Computed values

NaSc(SO4)2 in C2/m
functional: HSE
calculated smallest direct gap: 6.18 eV

nickel ditelluride (NiTe<sub>2</sub>) in C2/c
functional: r²SCAN+rVV10
remark: without LO-TO splitting
highest optical phonon frequency at Γ: 264 cm⁻¹

Th<sub>2</sub>Cu in I4/mcm
functional: GGA-PBE
E<sub>f</sub>: -0.10 eV atom⁻¹

Li<sub>4</sub>CuCl<sub>3</sub> in Pm-3m, start: r²SCAN
functional: GW (G0W0@r²SCAN)
calculated bandgap: 4.43 eV

CaLa<sub>2</sub>Te<sub>4</sub> in I-42d
functional: DD-r²SCANH with spin-orbit coupling
calculated bandgap: 1.76 eV

TiAl<sub>2</sub>Ge in I4/mmm
functional: r²SCAN
net magnetization: 0.00 μB per atom

potassium hexaboride (KB<sub>6</sub>) in Pm-3m
functional: linear response in PBEsol
electron-phonon mass enhancement parameter λ: 0.31

LiTlTe in F-43m
functional: HSE
calculated smallest direct gap: 1.20 eV